Simulation summary

| formula | space group | case | method | result |
|---|---|---|---|---|
| GaIn$_{4}$P$_{2}$As$_{3}$ | Imm2 | - | PBEsol | lowest q = 0 optical phonon frequency ν$_{opt}$ (minus sign if imaginary) 43.14 cm^-1 |
| L12 ScRh$_{3}$ | - | - | PBEsol | lowest q = 0 optical phonon frequency ν$_{opt}$ (minus sign if imaginary) 153.3 cm^-1 |
| Sn2HfGeN4 | Cm | - | PET-MAD-S 1.6 (machine-learned potential) | lowest q = 0 optical phonon frequency ν$_{opt}$ (minus sign if imaginary) 81.30 cm^-1 |
| Ag$_{2}$ScBO$_{4}$ | I$\bar{4}$ | shear strain of +3.6% between the [100] and [001] directions | r2SCAN | lowest q = 0 optical phonon frequency ν$_{opt}$ (minus sign if imaginary) 62.72 cm^-1; average ε$_{∞}$ 4.598; orientationally averaged refractive index in the long-wavelength limit 2.144 |